DFT results

compound, space group, system, method, remark, barrier to splitting adsorbed N2 in RPBE [eV], transition-state energy for splitting N2 in RPBE [eV], energy of N2's fragments side by side in RPBE [eV]
Th2Zr3Si4, P21/c, (110) surface, RPBE, "on the ThSi2 side of (110), next to Si, Th and Zr", 0.88, -1.1, -3.85